compound & symmetry & system & method & remark & result \\
\hline
Y₆As₂PTe₃ & #2 & neutral P interstitial, simulation box of 36 atoms & PBEsol & - & density of states within about 0.4 eV of the Fermi level 0.318 states/eV per atom \\
SnPbSi₄CGe₅ & #146 & - & HSE06 & - & density of states within about 0.4 eV of the Fermi level 0.076 states/eV per atom \\
MgLaCu & P-62m & neutral La vacancy, 27-atom cell & r2SCAN+SOC & - & density of states within about 0.4 eV of the Fermi level 0.812 states/eV per atom \\
TaVMo6 & P4/mmm & - & optB88-vdW & - & density of states within about 0.4 eV of the Fermi level 0.557 states/eV per atom \\
Ta₂Ni₅ & #15 & - & PBEsol & - & density of states within about 0.4 eV of the Fermi level 0.838 states/eV per atom \\
BaLaAl₂O₆ & #225 & neutral O vacancy defect, simulation box of 40 atoms & AM05 & - & density of states within about 0.4 eV of the Fermi level 0.501 states/eV per atom \\
Ca₅Ge₃H & #69 & Si at the Ge position (9-fold site), substituted fraction x = 1/12 & HSE06 & - & density of states within about 0.4 eV of the Fermi level 0.414 states/eV per atom \\
CrB-type manganese monoboride & - & - & r2SCAN & - & density of states within about 0.4 eV of the Fermi level 0.339 states/eV per atom; spin polarisation near the Fermi level 3.38 %; largest spin moment on one atom 2.139 μB \\
Y₃VPd₁₂ & #123 & neutral Pd vacancy defect (site 5 of 5), simulation box of 32 atoms & BEEF-vdW & - & density of states within about 0.4 eV of the Fermi level 0.521 states/eV per atom \\
Ba3Mg2Zn & P4/mmm & - & HSE06 & - & density of states within about 0.4 eV of the Fermi level 0.782 states/eV per atom \\
Mg4IrRh3 & R-3m & neutral Ir-on-Mg antisite (next to 3 Ir and 5 Rh), 32-atom cell & optB86b-vdW & - & density of states within about 0.4 eV of the Fermi level 0.719 states/eV per atom \\
SnGe₆ & #166 & neutral Ge antisite on the Sn site, simulation box of 42 atoms & HSE06 & - & density of states within about 0.4 eV of the Fermi level 0.022 states/eV per atom \\
ordered Ge₁.₅Si₅.₅C & #1 & neutral Si vacancy defect (site 9 of 11), simulation box of 32 atoms & HSE06 & - & density of states within about 0.4 eV of the Fermi level 0.107 states/eV per atom \\
PtNi₃Cu₂Al₄ & #156 & - & HSE06 & - & density of states within about 0.4 eV of the Fermi level 0.358 states/eV per atom \\
CrPd3Cu3 & P63/m & - & GAM & not the ground state & density of states within about 0.4 eV of the Fermi level 0.720 states/eV per atom; spin polarisation near the Fermi level 46.80 %; largest spin moment on one atom 3.403 μB \\
Ni₃Cu₃Al₂ & #156 & Sn at the Al position (next to 6 Al and 6 Cu), doped with 12.5% tin & r2SCAN & - & density of states within about 0.4 eV of the Fermi level 0.614 states/eV per atom; spin polarisation near the Fermi level -44.97 %; net spin moment of the cell 6.761 μB; largest spin moment on one atom 0.790 μB \\
PtAu₇ & #225 & - & HSE06 & - & density of states within about 0.4 eV of the Fermi level 0.212 states/eV per atom \\
W₃Ga & #223 & Al at the Ga position, substituted fraction x = 1/8 & r2SCAN & - & density of states within about 0.4 eV of the Fermi level 0.361 states/eV per atom \\
AlB2-type HfB2 & P6/mmm & neutral O interstitial, 24-atom cell & LDA & - & density of states within about 0.4 eV of the Fermi level 0.152 states/eV per atom \\
Ti₃Ta₂NbRu₆ & #107 & neutral Ti vacancy defect (site 3 of 3), simulation box of 24 atoms & PBEsol & - & density of states within about 0.4 eV of the Fermi level 0.608 states/eV per atom \\
LaAgZn₂ & #225 & - & rMS-RPBEl & - & density of states within about 0.4 eV of the Fermi level 0.451 states/eV per atom \\
Sc₄ZrCu & #123 & neutral Cu interstitial, simulation box of 24 atoms & HSE06 & - & density of states within about 0.4 eV of the Fermi level 0.815 states/eV per atom \\
Sr2Ir2GaSi & P4mm & neutral Ir-on-Ga antisite, 24-atom cell & r2SCAN & - & density of states within about 0.4 eV of the Fermi level 0.395 states/eV per atom \\
Pt₅Sn & #65 & neutral Pt vacancy defect (site 2 of 3), simulation box of 36 atoms & r2SCAN & - & density of states within about 0.4 eV of the Fermi level 0.722 states/eV per atom \\